HSE06 predicts that the ZrCuSiAs-type ZnLaAsO (102) surface (ZnO termination above As, from the bulk band edges) has an ionization energy of 4.10 eV.
HSE06 predicts that La incorporated on the Ca sublattice (LaCa) in α-CaF2 (remark: the host may rearrange around La_Ca(-1); the host may rearrange around La_Ca(-2); some electrons of La_Ca(-2) may be the host's own; a lower state of La_Ca(-2) may be missing) has a (-2/-1) charge transition level above the VBM of 9.35 eV and a (-2/-1) charge transition level below the CBM of 0.11 eV.
r²SCAN gives Ru_{i} diffusion in rutile TiO2 (+4 charge state, unpaired electrons: 2) (remark: r2SCAN's barrier changed by -0.53 eV from the smaller supercell to the larger, so it may not be converged in the cell's size) a migration barrier in the (0 0 1) plane of 1.77 eV.
r²SCAN with HSE06 band edges gives an O self-interstitial (O_{i}) in alpha-AlAsO4 a (0/+1) charge transition level above the VBM of 1.62 eV, a (0/+1) charge transition level below the CBM of 4.66 eV, a (-1/0) charge transition level above the VBM of 3.50 eV, a (-1/0) charge transition level below the CBM of 2.78 eV, a (-2/-1) charge transition level above the VBM of 4.18 eV and a (-2/-1) charge transition level below the CBM of 2.10 eV.
r²SCAN with HSE06 band edges predicts that a vacant Br site (VBr) in Pb2BO3Br (P321) (in the growth regime where the defect forms most readily) has a charge-state +1 formation energy (E_F at the VB maximum) of -1.96 eV, a charge-state 0 formation energy (E_F at the VB maximum) of 1.45 eV and a charge-state -1 formation energy (E_F at the VB maximum) of 5.16 eV.
r²SCAN predicts that the (001) surface of PrCuGe2 (Cmcm) (ending in PrCuGe2 over PrCuGe2) has a work function of 3.84 eV.
r²SCAN gives the Na2MnN4H8 (10-1) surface (P21/c) (H termination above H and Mn, from the bulk band edges) a conduction band minimum below the vacuum level of 1.37 eV.
r²SCAN+U gives a random mixed crystal of V2.25Ti0.75O5 (P-1) (remark: The cell didn't keep the structure that is given, since the atoms of one kind of site moved 0.08 Å together, so its values are those of a distorted form) a mixing enthalpy of -38.8 meV/atom, a regular solution parameter Ω of -0.551 eV per shared site, a total spin moment per atom of 0.53 μB/atom, a D_calc of 4.57 g/cm³ and a (V − V_Vegard)/V_Vegard of 0.2 %.